First-principles data

near-interface O vacancy in HfO<sub>2</sub>/Ge(001) (1.2 Å into the amorphous HfO2 from interface 1, the upper (001) face of Ge against HfO2, at a site bonded to 1 Ge + 1 Hf) was studied in HSE (remark: one site in one model; one charge is only metastable; includes a wider rearrangement of the stack; the defect moves or rebonds away from this site; not converged with the cell's size; a lower structure may be missing; this method missed its lab check; includes rebonding), where its vertical charge transition level above the Ge VBM (charge +1 → +2) equals 0.31 eV and its total mass-weighted displacement, +2/+1 equals 30.8 amu^½ Å.
Within HSE, near-interface O vacancy in GeO<sub>2</sub>/Ge(111) (a-GeO<sub>2</sub> side, 0.6 Å from interface 1, site with 2 Ge nearest neighbors) (remark: one site in one model; one charge is only metastable; not converged with the cell's size; this method missed its lab check) is found to have a vertical charge transition level above the Ge VBM (charge +2 → +1) of -0.08 eV, a reorganization energy in the final charge state, q = +2 → +1 of 0.28 eV and a total mass-weighted displacement, +2/+1 of 4.2 amu^½ Å.